Simulation summary

Compound & System & Method & Remark & Result \\
\hline
SiCl3 adsorbed on the Si-terminated HfSi(210) surface (b < c < a) & - & rev-vdW-DF2 & - & shortest Si-Hf distance (adsorbate Si, surface Hf) 2.62 angstrom; shortest Cl-Hf distance (adsorbate Cl, surface Hf) 2.63 angstrom; length of the longest Cl-Si bond within the adsorbed species 2.31 angstrom \\
adsorption structure of SiH2 on bare, non-hydroxylated m-HfO2(-111) & molecular adsorbate, areal density 0.76 nm⁻² & r²SCAN+rVV10 & a bond of the surface opens & shortest adsorbate–surface Si–Hf distance 3.18 angstrom; shortest adsorbate–surface H–Hf distance 2.17 angstrom; shortest adsorbate–surface Si–O distance 1.62 angstrom; maximum change in Si–H bond length upon adsorption -0.046 angstrom \\